Relaxed structures from a DFT study of Pt at the Σ13 (431)[-111] symmetric tilt grain boundary in bcc Mo

They can include metastable forms and reference structures, such as a clean host or a free molecule. Learned potentials proposed many of the starting structures, and made any amorphous part.

A periodic cell (Mo159Pt), relaxed in r2SCAN with the first 24 atoms held:
160
Lattice="10.9146 0 0 -4.5478 9.2756 0 0 0 25.2111" pbc="T T T"
Mo 1.447 1.663 0.618
Mo 4.175 1.663 0.618
Mo 6.904 1.663 0.618
Mo 9.633 1.663 0.618
Mo -2.049 4.208 0.898
Mo 0.68 4.208 0.898
Mo 3.409 4.208 0.898
Mo 6.138 4.208 0.898
Mo -2.865 6.838 1.715
Mo -0.137 6.838 1.715
Mo 2.592 6.838 1.715
Mo 5.321 6.838 1.715
Mo -0.591 2.2 23.496
Mo 2.138 2.2 23.496
Mo 4.866 2.2 23.496
Mo 7.595 2.2 23.496
Mo -4.323 8.845 24.313
Mo -1.594 8.845 24.313
Mo 1.135 8.845 24.313
Mo 3.864 8.845 24.313
Mo -0.827 6.301 24.593
Mo 1.902 6.301 24.593
Mo 4.63 6.301 24.593
Mo 7.359 6.301 24.593
Mo -3.894 9.244 2.331
Mo -1.165 9.244 2.331
Mo 1.562 9.244 2.332
Mo 4.291 9.245 2.332
Mo -0.267 2.519 2.942
Mo 2.462 2.519 2.943
Mo 5.19 2.52 2.944
Mo 7.918 2.519 2.943
Mo -1.124 4.977 3.456
Mo 1.605 4.977 3.457
Mo 4.332 4.978 3.458
Mo 7.061 4.977 3.457
Mo -2.056 7.48 4.162
Mo 0.672 7.48 4.162
Mo 3.401 7.482 4.159
Mo 6.131 7.479 4.159
Mo 1.58 0.709 4.774
Mo 4.304 0.71 4.778
Mo 7.029 0.712 4.778
Mo 9.764 0.71 4.774
Mo 0.658 3.214 5.38
Mo 3.383 3.211 5.381
Mo 6.111 3.212 5.378
Mo 8.839 3.213 5.377
Mo -0.226 5.699 5.972
Mo 2.504 5.7 5.973
Mo 5.232 5.7 5.971
Mo 7.962 5.699 5.972
Mo -3.884 8.209 6.639
Mo -1.162 8.213 6.639
Mo 1.565 8.213 6.636
Mo 4.297 8.211 6.634
Mo -0.225 1.418 7.214
Mo 2.503 1.426 7.243
Mo 5.219 1.428 7.249
Mo 7.96 1.423 7.229
Mo -1.144 3.922 7.836
Mo 1.588 3.93 7.842
Mo 4.312 3.926 7.837
Mo 7.036 3.926 7.835
Mo 0.668 6.428 8.444
Mo 3.403 6.442 8.437
Mo 6.128 6.427 8.445
Mo -2.047 6.42 8.457
Mo 2.465 8.935 9.146
Mo 5.199 8.931 9.141
Mo -2.99 8.932 9.153
Mo -0.261 8.935 9.161
Mo 0.665 2.104 9.66
Mo 3.39 2.129 9.718
Mo 6.153 2.118 9.668
Mo 8.88 2.11 9.654
Mo -0.189 4.637 10.301
Mo 2.531 4.704 10.251
Mo 5.223 4.668 10.29
Mo 7.97 4.659 10.276
Mo -1.23 7.047 10.886
Mo 1.496 7.062 10.888
Mo 4.233 7.096 10.889
Mo 6.941 7.07 10.889
Mo 2.49 0.346 11.712
Mo 5.202 0.413 11.704
Mo 7.934 0.414 11.688
Mo 10.687 0.439 11.704
Mo -1.073 2.961 11.981
Pt 1.736 2.955 11.995
Mo 4.507 2.975 12.004
Mo 7.179 2.957 11.996
Mo -3.252 7.609 13.217
Mo -0.53 7.58 13.217
Mo 2.193 7.614 13.219
Mo 4.932 7.629 13.217
Mo 3.025 5.124 13.385
Mo 0.25 5.023 13.473
Mo 5.707 5.084 13.507
Mo 8.417 5.058 13.512
Mo 3.749 2.435 14.315
Mo 6.487 2.436 14.325
Mo 9.246 2.43 14.329
Mo 1.023 2.419 14.366
Mo 2.064 0.029 14.94
Mo 4.791 0.023 14.928
Mo 7.528 0.029 14.938
Mo 10.26 0.019 14.947
Mo -1.554 6.743 15.539
Mo 1.178 6.73 15.528
Mo 3.893 6.747 15.545
Mo 6.622 6.754 15.55
Mo 2.019 4.276 16.049
Mo 4.74 4.292 16.044
Mo -0.707 4.289 16.062
Mo 7.482 4.292 16.062
Mo 0.219 1.778 16.793
Mo 2.955 1.787 16.768
Mo 5.672 1.79 16.758
Mo 8.407 1.787 16.767
Mo -3.404 8.555 17.384
Mo -0.675 8.557 17.373
Mo 2.048 8.56 17.374
Mo 4.776 8.559 17.384
Mo -2.486 6.056 17.981
Mo 0.245 6.054 17.974
Mo 2.969 6.053 17.976
Mo 5.698 6.056 17.978
Mo -1.61 3.572 18.575
Mo 1.123 3.57 18.573
Mo 3.85 3.569 18.569
Mo 6.575 3.569 18.568
Mo 2.059 1.056 19.247
Mo 4.785 1.055 19.244
Mo 7.51 1.057 19.243
Mo 10.241 1.057 19.242
Mo -1.61 7.844 19.833
Mo 1.116 7.846 19.831
Mo 3.844 7.845 19.832
Mo 6.573 7.844 19.835
Mo -0.69 5.342 20.434
Mo 2.039 5.343 20.434
Mo 4.766 5.343 20.435
Mo 7.494 5.343 20.436
Mo 2.953 2.841 21.05
Mo 0.225 2.841 21.054
Mo 5.681 2.841 21.051
Mo 8.41 2.841 21.05
Mo 1.155 0.336 21.755
Mo 3.884 0.336 21.756
Mo 6.611 0.336 21.755
Mo 9.339 0.337 21.757
Mo -2.537 7.154 22.267
Mo 0.192 7.153 22.267
Mo 2.919 7.155 22.267
Mo 5.648 7.154 22.267
Mo -1.618 4.606 22.881
Mo 1.112 4.605 22.881
Mo 3.84 4.605 22.881
Mo 6.569 4.605 22.881

A periodic cell (Mo159Pt), relaxed in r2SCAN with the first 24 atoms held:
160
Lattice="10.9146 0 0 -4.5478 9.2756 0 0 0 25.2111" pbc="T T T"
Mo 1.447 1.663 0.618
Mo 4.175 1.663 0.618
Mo 6.904 1.663 0.618
Mo 9.633 1.663 0.618
Mo -2.049 4.208 0.898
Mo 0.68 4.208 0.898
Mo 3.409 4.208 0.898
Mo 6.138 4.208 0.898
Mo -2.865 6.838 1.715
Mo -0.137 6.838 1.715
Mo 2.592 6.838 1.715
Mo 5.321 6.838 1.715
Mo -0.591 2.2 23.496
Mo 2.138 2.2 23.496
Mo 4.866 2.2 23.496
Mo 7.595 2.2 23.496
Mo -4.323 8.845 24.313
Mo -1.594 8.845 24.313
Mo 1.135 8.845 24.313
Mo 3.864 8.845 24.313
Mo -0.827 6.301 24.593
Mo 1.902 6.301 24.593
Mo 4.63 6.301 24.593
Mo 7.359 6.301 24.593
Mo -3.894 9.247 2.331
Mo -1.164 9.247 2.332
Mo 1.564 9.247 2.332
Mo 4.292 9.248 2.331
Mo -0.263 2.521 2.943
Mo 2.466 2.522 2.945
Mo 5.194 2.523 2.945
Mo 7.921 2.523 2.943
Mo -1.121 4.981 3.456
Mo 1.609 4.982 3.459
Mo 4.337 4.981 3.456
Mo 7.062 4.982 3.459
Mo -2.054 7.49 4.161
Mo 0.676 7.49 4.16
Mo 3.405 7.488 4.161
Mo 6.13 7.489 4.162
Mo 1.584 0.72 4.778
Mo 4.314 0.719 4.782
Mo 7.041 0.719 4.783
Mo 9.771 0.722 4.779
Mo 0.667 3.22 5.383
Mo 3.394 3.219 5.386
Mo 6.117 3.224 5.382
Mo 8.849 3.224 5.375
Mo -0.22 5.707 5.954
Mo 2.519 5.706 5.962
Mo 5.231 5.713 5.98
Mo 7.966 5.714 5.967
Mo -3.883 8.232 6.64
Mo -1.157 8.233 6.637
Mo 1.58 8.229 6.639
Mo 4.302 8.228 6.647
Mo -0.211 1.446 7.236
Mo 7.977 1.446 7.234
Mo 2.528 1.435 7.253
Mo 5.25 1.427 7.254
Mo -1.131 3.942 7.836
Mo 4.325 3.94 7.85
Mo 7.058 3.938 7.83
Mo 1.608 3.943 7.854
Mo 0.652 6.422 8.347
Mo -2.056 6.454 8.437
Mo 3.387 6.465 8.45
Mo 6.13 6.453 8.441
Mo -2.985 8.965 9.148
Mo -0.233 8.924 9.189
Mo 2.507 8.985 9.196
Mo 5.212 8.974 9.159
Mo 3.467 2.102 9.696
Mo 6.191 2.121 9.68
Mo 0.734 2.159 9.681
Mo 8.926 2.156 9.68
Mo 2.554 4.725 10.308
Mo 5.261 4.69 10.261
Mo 7.99 4.691 10.254
Mo -0.173 4.756 10.29
Pt 1.339 7.154 10.816
Mo -1.376 7.108 10.876
Mo 4.23 7.096 10.873
Mo 6.915 7.107 10.889
Mo -0.195 0.469 11.744
Mo 2.522 0.454 11.76
Mo 8.004 0.501 11.792
Mo 5.296 0.511 11.93
Mo -0.972 3.025 11.984
Mo 1.756 3.022 11.988
Mo 4.473 3.009 11.992
Mo 7.207 3.024 11.987
Mo -0.561 7.535 13.2
Mo 2.179 7.469 13.204
Mo -3.301 7.579 13.223
Mo 4.868 7.566 13.213
Mo 5.666 5.033 13.547
Mo 8.374 5.029 13.537
Mo 0.182 4.989 13.573
Mo 2.944 4.995 13.59
Mo 1.035 2.387 14.312
Mo 3.765 2.397 14.313
Mo 6.486 2.4 14.301
Mo 9.209 2.391 14.302
Mo 2.929 9.246 14.881
Mo -2.494 9.266 14.923
Mo 0.217 9.255 14.897
Mo 5.671 9.271 14.917
Mo -1.583 6.73 15.544
Mo 1.156 6.728 15.536
Mo 3.881 6.728 15.561
Mo 6.599 6.73 15.556
Mo -0.718 4.26 16.065
Mo 2.015 4.257 16.085
Mo 4.749 4.26 16.077
Mo 7.47 4.264 16.067
Mo 0.207 1.759 16.755
Mo 2.94 1.757 16.761
Mo 5.669 1.754 16.752
Mo 8.39 1.761 16.751
Mo -3.427 8.54 17.376
Mo -0.694 8.534 17.375
Mo 2.029 8.538 17.367
Mo 4.755 8.545 17.37
Mo -2.5 6.033 17.983
Mo 0.225 6.035 17.983
Mo 2.956 6.036 17.984
Mo 5.687 6.037 17.987
Mo -1.619 3.546 18.573
Mo 1.109 3.549 18.575
Mo 3.842 3.548 18.577
Mo 6.569 3.547 18.575
Mo 2.045 1.042 19.24
Mo 4.775 1.04 19.24
Mo 7.501 1.041 19.239
Mo 10.23 1.042 19.24
Mo -1.622 7.834 19.832
Mo 1.108 7.834 19.832
Mo 3.835 7.835 19.832
Mo 6.563 7.834 19.832
Mo -0.697 5.332 20.436
Mo 2.031 5.332 20.437
Mo 4.759 5.331 20.437
Mo 7.489 5.332 20.437
Mo 0.219 2.831 21.05
Mo 8.405 2.831 21.049
Mo 2.948 2.829 21.051
Mo 5.677 2.83 21.051
Mo 1.149 0.329 21.756
Mo 3.877 0.329 21.755
Mo 6.606 0.33 21.755
Mo 9.334 0.329 21.755
Mo -2.542 7.149 22.267
Mo 0.186 7.148 22.266
Mo 2.915 7.148 22.267
Mo 5.644 7.148 22.267
Mo -1.62 4.601 22.882
Mo 1.109 4.602 22.882
Mo 3.839 4.602 22.882
Mo 6.567 4.602 22.881

A periodic cell (Mo159Pt), relaxed in r2SCAN with the first 24 atoms held:
160
Lattice="10.9146 0 0 -4.5478 9.2756 0 0 0 25.2111" pbc="T T T"
Mo 1.447 1.663 0.618
Mo 4.175 1.663 0.618
Mo 6.904 1.663 0.618
Mo 9.633 1.663 0.618
Mo -2.049 4.208 0.898
Mo 0.68 4.208 0.898
Mo 3.409 4.208 0.898
Mo 6.138 4.208 0.898
Mo -2.865 6.838 1.715
Mo -0.137 6.838 1.715
Mo 2.592 6.838 1.715
Mo 5.321 6.838 1.715
Mo -0.591 2.2 23.496
Mo 2.138 2.2 23.496
Mo 4.866 2.2 23.496
Mo 7.595 2.2 23.496
Mo -4.323 8.845 24.313
Mo -1.594 8.845 24.313
Mo 1.135 8.845 24.313
Mo 3.864 8.845 24.313
Mo -0.827 6.301 24.593
Mo 1.902 6.301 24.593
Mo 4.63 6.301 24.593
Mo 7.359 6.301 24.593
Mo -3.89 9.244 2.329
Mo -1.164 9.245 2.332
Mo 1.567 9.245 2.332
Mo 4.294 9.247 2.33
Mo -0.261 2.52 2.941
Mo 2.468 2.521 2.945
Mo 5.195 2.521 2.944
Mo 7.922 2.522 2.945
Mo -1.116 4.979 3.455
Mo 1.612 4.982 3.462
Mo 4.34 4.979 3.456
Mo 7.07 4.98 3.457
Mo -2.045 7.484 4.162
Mo 0.679 7.485 4.162
Mo 3.41 7.485 4.16
Mo 6.139 7.484 4.158
Mo 1.592 0.714 4.782
Mo 4.317 0.715 4.777
Mo 7.043 0.715 4.778
Mo 9.776 0.717 4.775
Mo 0.669 3.218 5.375
Mo 3.396 3.219 5.386
Mo 6.115 3.22 5.391
Mo 8.857 3.218 5.375
Mo -0.208 5.706 5.978
Mo 2.519 5.708 5.966
Mo 5.249 5.703 5.967
Mo 7.977 5.706 5.968
Mo -3.872 8.218 6.636
Mo -1.135 8.213 6.65
Mo 1.579 8.223 6.64
Mo 4.316 8.227 6.627
Mo -0.208 1.427 7.234
Mo 2.523 1.429 7.234
Mo 5.247 1.432 7.245
Mo 7.978 1.425 7.234
Mo -1.125 3.93 7.832
Mo 1.591 3.927 7.837
Mo 7.073 3.926 7.82
Mo 4.306 3.945 7.87
Mo -2.037 6.438 8.446
Mo 6.15 6.438 8.438
Mo 3.44 6.484 8.396
Mo 0.717 6.421 8.463
Mo -2.979 8.94 9.152
Mo -0.245 8.933 9.161
Mo 2.479 8.929 9.178
Mo 5.218 8.939 9.161
Mo 0.725 2.128 9.657
Mo 3.446 2.096 9.68
Mo 6.178 2.119 9.673
Mo 8.903 2.114 9.666
Mo 5.369 4.665 10.229
Mo -0.22 4.674 10.277
Mo 8.009 4.674 10.274
Pt 2.657 4.753 10.353
Mo 4.198 7.014 10.887
Mo -1.248 7.096 10.891
Mo 1.428 7.079 10.918
Mo 6.95 7.082 10.891
Mo 7.944 0.416 11.72
Mo 10.669 0.415 11.718
Mo 2.488 0.464 11.758
Mo 5.227 0.484 11.757
Mo 1.671 2.946 11.988
Mo -0.998 2.967 11.99
Mo 4.423 3.042 11.963
Mo 7.194 2.988 11.985
Mo -3.301 7.594 13.227
Mo -0.578 7.59 13.229
Mo 2.141 7.592 13.21
Mo 4.884 7.591 13.211
Mo 0.183 5.039 13.537
Mo 2.916 5.044 13.509
Mo 8.374 5.044 13.519
Mo 5.66 5.059 13.517
Mo 1.023 2.409 14.302
Mo 3.748 2.418 14.293
Mo 6.46 2.421 14.298
Mo 9.2 2.417 14.322
Mo 2.037 0.012 14.939
Mo 4.765 0.013 14.929
Mo 7.493 0.012 14.925
Mo 10.221 0.013 14.932
Mo 3.864 6.738 15.539
Mo 6.595 6.743 15.549
Mo -1.589 6.743 15.557
Mo 1.14 6.739 15.55
Mo -0.726 4.276 16.064
Mo 2.003 4.28 16.065
Mo 4.727 4.279 16.055
Mo 7.456 4.281 16.06
Mo 0.198 1.776 16.772
Mo 2.929 1.779 16.757
Mo 5.659 1.778 16.76
Mo 8.382 1.778 16.76
Mo -3.432 8.553 17.383
Mo -0.7 8.553 17.381
Mo 2.027 8.553 17.376
Mo 4.752 8.553 17.38
Mo -2.507 6.049 17.982
Mo 0.223 6.049 17.983
Mo 2.951 6.048 17.98
Mo 5.676 6.05 17.979
Mo -1.626 3.563 18.574
Mo 1.106 3.562 18.572
Mo 3.834 3.562 18.572
Mo 6.561 3.563 18.571
Mo 2.042 1.051 19.243
Mo 4.769 1.053 19.24
Mo 7.497 1.052 19.242
Mo 10.225 1.053 19.239
Mo -1.625 7.842 19.835
Mo 1.103 7.842 19.833
Mo 3.831 7.842 19.833
Mo 6.559 7.841 19.834
Mo -0.703 5.339 20.435
Mo 2.026 5.338 20.435
Mo 4.754 5.338 20.434
Mo 7.483 5.339 20.435
Mo 2.944 2.837 21.05
Mo 8.402 2.837 21.049
Mo 0.215 2.836 21.05
Mo 5.673 2.837 21.051
Mo 1.145 0.334 21.756
Mo 3.875 0.334 21.757
Mo 6.602 0.334 21.756
Mo 9.331 0.333 21.757
Mo -2.544 7.152 22.268
Mo 0.185 7.151 22.267
Mo 2.913 7.151 22.267
Mo 5.642 7.151 22.267
Mo -1.622 4.604 22.882
Mo 1.107 4.604 22.881
Mo 3.835 4.605 22.881
Mo 6.564 4.605 22.881

A periodic cell (Mo159Pt), relaxed in r2SCAN with the first 24 atoms held:
160
Lattice="10.9146 0 0 -4.5478 9.2756 0 0 0 25.2111" pbc="T T T"
Mo 1.447 1.663 0.618
Mo 4.175 1.663 0.618
Mo 6.904 1.663 0.618
Mo 9.633 1.663 0.618
Mo -2.049 4.208 0.898
Mo 0.68 4.208 0.898
Mo 3.409 4.208 0.898
Mo 6.138 4.208 0.898
Mo -2.865 6.838 1.715
Mo -0.137 6.838 1.715
Mo 2.592 6.838 1.715
Mo 5.321 6.838 1.715
Mo -0.591 2.2 23.496
Mo 2.138 2.2 23.496
Mo 4.866 2.2 23.496
Mo 7.595 2.2 23.496
Mo -4.323 8.845 24.313
Mo -1.594 8.845 24.313
Mo 1.135 8.845 24.313
Mo 3.864 8.845 24.313
Mo -0.827 6.301 24.593
Mo 1.902 6.301 24.593
Mo 4.63 6.301 24.593
Mo 7.359 6.301 24.593
Mo -3.892 9.239 2.329
Mo -1.165 9.239 2.331
Mo 1.565 9.239 2.329
Mo 4.293 9.24 2.331
Mo -0.266 2.511 2.944
Mo 2.462 2.511 2.944
Mo 5.19 2.511 2.944
Mo 7.921 2.51 2.945
Mo -1.124 4.968 3.456
Mo 1.605 4.968 3.456
Mo 4.333 4.968 3.456
Mo 7.063 4.968 3.455
Mo -2.056 7.469 4.163
Mo 0.674 7.468 4.162
Mo 3.4 7.47 4.162
Mo 6.132 7.466 4.159
Mo 1.58 0.695 4.779
Mo 4.308 0.696 4.776
Mo 7.036 0.695 4.777
Mo 9.768 0.694 4.777
Mo 0.658 3.195 5.378
Mo 3.384 3.197 5.379
Mo 6.114 3.197 5.376
Mo 8.844 3.195 5.379
Mo -0.224 5.68 5.97
Mo 2.503 5.681 5.972
Mo 5.234 5.682 5.967
Mo 7.964 5.68 5.973
Mo -3.889 8.188 6.643
Mo -1.156 8.189 6.643
Mo 1.562 8.192 6.645
Mo 4.301 8.189 6.637
Mo -0.216 1.396 7.239
Mo 2.507 1.397 7.235
Mo 5.233 1.403 7.236
Mo 7.968 1.399 7.229
Mo -1.136 3.893 7.839
Mo 1.583 3.9 7.834
Mo 4.315 3.909 7.829
Mo 7.037 3.9 7.833
Mo -2.056 6.396 8.447
Mo 3.403 6.4 8.445
Mo 6.123 6.396 8.447
Mo 0.672 6.402 8.452
Mo -2.983 8.886 9.14
Mo 2.482 8.901 9.133
Mo -0.273 8.908 9.175
Mo 5.2 8.906 9.16
Mo 0.725 2.064 9.697
Mo 3.429 2.098 9.653
Mo 6.165 2.087 9.66
Mo 8.887 2.093 9.66
Mo -0.211 4.629 10.288
Mo 2.506 4.641 10.293
Mo 5.233 4.627 10.303
Mo 7.967 4.627 10.275
Mo -1.254 7.002 10.887
Mo 4.202 7.038 10.894
Mo 6.934 7.019 10.888
Mo 1.484 7.053 10.892
Mo 5.31 0.397 11.64
Mo 7.952 0.406 11.704
Mo 10.61 0.368 11.688
Pt 2.533 0.407 11.814
Mo -1.002 2.933 11.994
Mo 4.443 2.902 11.997
Mo 1.721 2.995 12.008
Mo 7.18 2.954 11.997
Mo -3.3 7.615 13.197
Mo 2.181 7.624 13.227
Mo 4.903 7.602 13.225
Mo -0.547 7.711 13.199
Mo -2.499 5.108 13.474
Mo 0.2 5.117 13.476
Mo 2.93 5.068 13.464
Mo 5.67 5.07 13.488
Mo 1.033 2.489 14.34
Mo 6.501 2.457 14.334
Mo 9.216 2.463 14.33
Mo 3.763 2.474 14.353
Mo 7.529 0.045 14.941
Mo 2.064 0.06 14.902
Mo 10.249 0.057 14.929
Mo 4.81 0.059 14.955
Mo -1.567 6.788 15.524
Mo 1.155 6.776 15.53
Mo 3.897 6.771 15.548
Mo 6.628 6.78 15.538
Mo -0.716 4.327 16.055
Mo 2.012 4.325 16.059
Mo 4.748 4.32 16.058
Mo 7.48 4.324 16.059
Mo 0.222 1.812 16.765
Mo 2.949 1.811 16.77
Mo 5.685 1.813 16.776
Mo 8.411 1.812 16.772
Mo -3.411 8.585 17.372
Mo -0.686 8.585 17.372
Mo 2.048 8.582 17.381
Mo 4.779 8.582 17.377
Mo -2.488 6.082 17.977
Mo 0.235 6.081 17.976
Mo 2.967 6.081 17.975
Mo 5.7 6.08 17.981
Mo -1.607 3.592 18.572
Mo 1.118 3.593 18.571
Mo 3.848 3.591 18.572
Mo 6.579 3.594 18.573
Mo 2.054 1.077 19.241
Mo 4.783 1.076 19.244
Mo 7.513 1.075 19.245
Mo 10.241 1.076 19.244
Mo -1.615 7.863 19.831
Mo 1.114 7.863 19.831
Mo 3.844 7.863 19.832
Mo 6.574 7.863 19.831
Mo -0.692 5.359 20.435
Mo 2.036 5.358 20.434
Mo 4.766 5.359 20.434
Mo 7.495 5.359 20.435
Mo 0.223 2.853 21.052
Mo 2.951 2.853 21.051
Mo 5.68 2.854 21.051
Mo 8.409 2.853 21.052
Mo 1.154 0.346 21.754
Mo 3.882 0.346 21.754
Mo 6.611 0.346 21.755
Mo 9.34 0.345 21.755
Mo -2.538 7.162 22.266
Mo 0.191 7.163 22.267
Mo 2.918 7.162 22.267
Mo 5.648 7.162 22.267
Mo -1.619 4.611 22.881
Mo 1.11 4.609 22.88
Mo 3.839 4.61 22.882
Mo 6.568 4.609 22.882

A periodic cell (Mo159Pt), relaxed in r2SCAN with the first 24 atoms held:
160
Lattice="10.9146 0 0 -4.5478 9.2756 0 0 0 25.2111" pbc="T T T"
Mo 1.447 1.663 0.618
Mo 4.175 1.663 0.618
Mo 6.904 1.663 0.618
Mo 9.633 1.663 0.618
Mo -2.049 4.208 0.898
Mo 0.68 4.208 0.898
Mo 3.409 4.208 0.898
Mo 6.138 4.208 0.898
Mo -2.865 6.838 1.715
Mo -0.137 6.838 1.715
Mo 2.592 6.838 1.715
Mo 5.321 6.838 1.715
Mo -0.591 2.2 23.496
Mo 2.138 2.2 23.496
Mo 4.866 2.2 23.496
Mo 7.595 2.2 23.496
Mo -4.323 8.845 24.313
Mo -1.594 8.845 24.313
Mo 1.135 8.845 24.313
Mo 3.864 8.845 24.313
Mo -0.827 6.301 24.593
Mo 1.902 6.301 24.593
Mo 4.63 6.301 24.593
Mo 7.359 6.301 24.593
Mo -3.891 9.244 2.333
Mo -1.16 9.244 2.332
Mo 1.569 9.244 2.335
Mo 4.296 9.245 2.331
Mo -0.26 2.521 2.943
Mo 2.469 2.519 2.944
Mo 5.197 2.519 2.945
Mo 7.926 2.518 2.946
Mo -1.115 4.981 3.457
Mo 1.613 4.979 3.461
Mo 4.341 4.979 3.455
Mo 7.069 4.979 3.458
Mo -2.047 7.483 4.164
Mo 0.681 7.484 4.16
Mo 3.412 7.483 4.161
Mo 6.131 7.486 4.17
Mo 1.591 0.714 4.775
Mo 4.321 0.708 4.78
Mo 7.047 0.711 4.779
Mo 9.773 0.715 4.781
Mo 0.667 3.214 5.379
Mo 3.404 3.209 5.384
Mo 6.125 3.216 5.379
Mo 8.856 3.221 5.376
Mo -0.211 5.706 5.976
Mo 2.518 5.7 5.965
Mo 5.245 5.702 5.969
Mo 7.976 5.702 5.969
Mo -3.867 8.216 6.635
Mo -1.142 8.217 6.64
Mo 1.59 8.214 6.641
Mo 4.301 8.22 6.656
Mo -0.206 1.426 7.235
Mo 2.522 1.427 7.233
Mo 7.976 1.426 7.232
Mo 5.27 1.412 7.252
Mo -1.129 3.927 7.833
Mo 1.598 3.927 7.827
Mo 4.333 3.921 7.83
Mo 7.053 3.935 7.841
Mo -2.048 6.434 8.445
Mo 3.419 6.415 8.431
Mo 6.143 6.44 8.44
Mo 0.708 6.459 8.451
Mo 5.266 8.939 9.137
Mo -2.961 8.944 9.152
Mo -0.264 8.934 9.159
Pt 2.541 8.939 9.398
Mo 0.726 2.124 9.668
Mo 3.457 2.127 9.664
Mo 8.881 2.069 9.679
Mo 6.162 2.164 9.664
Mo -0.209 4.658 10.251
Mo 2.532 4.673 10.275
Mo 5.237 4.709 10.288
Mo 7.979 4.678 10.265
Mo 4.191 7.13 10.849
Mo 1.42 7.014 10.933
Mo -1.251 7.069 10.896
Mo 6.948 7.09 10.887
Mo 2.527 0.432 11.718
Mo 5.291 0.412 11.663
Mo -0.19 0.457 11.742
Mo 8.085 0.543 11.97
Mo -0.983 3.011 11.984
Mo 1.74 2.979 11.986
Mo 4.46 2.974 11.984
Mo 7.182 2.997 11.976
Mo -3.298 7.596 13.22
Mo -0.568 7.598 13.222
Mo 2.142 7.566 13.217
Mo 4.876 7.563 13.203
Mo 2.926 5.049 13.505
Mo 5.657 5.048 13.516
Mo 0.2 5.051 13.518
Mo 8.393 5.061 13.516
Mo 1.024 2.43 14.314
Mo 3.76 2.427 14.32
Mo 6.49 2.434 14.31
Mo 9.214 2.438 14.31
Mo 2.037 0.025 14.924
Mo 4.775 0.025 14.925
Mo 7.496 0.022 14.919
Mo 10.218 0.018 14.901
Mo 1.147 6.749 15.55
Mo 3.874 6.749 15.544
Mo -1.584 6.752 15.55
Mo 6.603 6.753 15.547
Mo -0.721 4.291 16.067
Mo 2.006 4.288 16.062
Mo 4.735 4.289 16.061
Mo 7.467 4.29 16.06
Mo 0.203 1.785 16.754
Mo 2.935 1.786 16.76
Mo 5.668 1.786 16.762
Mo 8.392 1.782 16.754
Mo -3.429 8.563 17.371
Mo -0.697 8.562 17.374
Mo 2.031 8.56 17.377
Mo 4.76 8.562 17.369
Mo -2.502 6.059 17.981
Mo 0.227 6.056 17.982
Mo 2.957 6.057 17.98
Mo 5.684 6.057 17.978
Mo -1.619 3.57 18.572
Mo 1.11 3.568 18.572
Mo 3.838 3.569 18.572
Mo 6.567 3.569 18.57
Mo 2.044 1.059 19.239
Mo 4.772 1.06 19.241
Mo 7.502 1.058 19.24
Mo 10.229 1.059 19.239
Mo -1.623 7.849 19.831
Mo 1.106 7.848 19.83
Mo 3.836 7.848 19.831
Mo 6.563 7.849 19.831
Mo -0.699 5.345 20.434
Mo 2.03 5.344 20.435
Mo 4.758 5.345 20.434
Mo 7.486 5.345 20.435
Mo 0.218 2.841 21.05
Mo 5.675 2.841 21.05
Mo 8.404 2.842 21.05
Mo 2.946 2.841 21.05
Mo 1.148 0.337 21.755
Mo 3.877 0.337 21.755
Mo 6.606 0.338 21.754
Mo 9.334 0.338 21.755
Mo -2.543 7.155 22.266
Mo 0.186 7.155 22.266
Mo 2.915 7.155 22.266
Mo 5.643 7.155 22.266
Mo -1.621 4.606 22.88
Mo 1.108 4.607 22.88
Mo 3.837 4.606 22.88
Mo 6.565 4.606 22.881
